{"formula": "the gas-phase insertion TaBr5 + GeH2 → Ta(GeH2Br)Br4", "xc": "ωB97X-D3(BJ)", "remark": "the bond is only partly broken in the product", "Ta···Br distance for the cleaved bond in the product [angstrom]": 2.79, "product Mayer bond order for the broken tantalum–bromine bond": 0.49, "d(Ta–Ge) of the new bond in the product [angstrom]": 2.61, "product Mayer bond order for the newly created Ta–Ge bond": 0.85, "d(Ge–Br) of the new bond in the product [angstrom]": 2.40, "product Mayer bond order for the newly created Ge–Br bond": 0.75}
{"formula": "gas-phase reaction TaBr₅ + H₂O₂ → Ta(OOH)Br₄ + HBr", "xc": "ωB97X-D3(BJ)", "R_Ta–Br (reacting bond in reactant 1) [angstrom]": 2.46, "Mayer's bond order for the reacting tantalum-bromine bond in the first-listed reactant": 1.15, "q(Ta) (Hirshfeld, reactant 1) [e]": 0.48, "R_H–O (reacting bond in reactant 2) [angstrom]": 0.97, "Mayer bond index for the H-O bond that reacts in the second reactant": 0.98}